rMS-RPBEl predicts that MoMn₃V₄ [Im3̄m] (remark: doubtful: it includes the strain energy of another functional's geometry) has a formation energy referenced to the Pm3̄m phases of VMo and VMn of 73.78 meV per atom.